{"compound": "HfPt9In2", "space_group": "P4/mmm", "method": "r2SCAN", "enthalpy of formation [eV/atom]": -0.7}
{"compound": "Pt2ScLaSi2", "space_group": "#164", "method": "r2SCAN", "volume [Å^3/atom]": 19}
{"compound": "AlRu3Ti4", "space_group": "#47", "method": "r2SCAN", "wavelength at the reflectance minimum [nm]": 500, "minimum reflectance of the dip [%]": 55}
{"compound": "Ru3CrNb4", "space_group": "#123", "method": "r2SCAN", "enthalpy of formation [eV/atom]": -0.2}
{"compound": "CsK2AgCl4", "space_group": "Cmcm", "method": "r²SCAN+rVV10", "average partial charge on cesium by Bader partitioning [e]": 0.87, "average partial charge on potassium by Bader partitioning [e]": 0.85, "average partial charge on silver by Bader partitioning [e]": 0.53, "average partial charge on chlorine by Bader partitioning [e]": -0.77}
{"compound": "AgPt2Y3", "space_group": "#65", "method": "r2SCAN", "elastic constant C44 [GPa]": 35.7, "elastic constant C55 [GPa]": 36.8, "elastic constant C66 [GPa]": 34.1}
{"compound": "LiRu2P4O14", "space_group": "#2", "method": "r2SCAN", "total magnetic moment per atom [μ_B/atom]": 0.1}
{"compound": "Ga2CaBaSi2", "space_group": "#194", "method": "r2SCAN", "mean Ba Bader volume [Å3]": 28.5, "mean Ca Bader volume [Å3]": 14.4, "mean Ga Bader volume [Å3]": 23.3, "mean Si Bader volume [Å3]": 27.2}
{"compound": "NbV3Mn4", "space_group": "Pmmm", "method": "r2SCAN", "mean imaginary dielectric constant ε₂ due to interband transitions at wavelengths of 800 to 2500 nm": 27}
{"compound": "Zn3GaAl12", "space_group": "P4/mmm", "method": "r2SCAN", "Zn 3d PDOS at EF (states/eV/Zn atom)": 0.019, "Ga 4s PDOS at EF (states/eV/Ga atom)": 0.083, "Ga 4p PDOS at EF (states/eV/Ga atom)": 0.26, "Al 3p PDOS at EF (states/eV/Al atom)": 0.25}
{"compound": "Zn8Co4Hf", "space_group": "#139", "method": "r2SCAN", "total magnetic moment per atom [μ_B/atom]": 0.4}
{"compound": "Cu5Pd6Cr", "space_group": "#65", "method": "r2SCAN", "resistivity × MFP, worst axis [×10⁻¹⁶ Ω m²]": 23.9}